DFT results

Task: estimate the r2SCAN+rVV10 result for NO on (1×1)-H/Ru(0001), H at fcc sites (molecularly adsorbed at 0.99 per nm²) (remark: a bond of the surface opens).
Answer: net Bader charge on the adsorbate -0.57 e, work function change on adsorption 0.21 eV and magnitude of the adsorbate's Hirshfeld spin moment 0.00 μB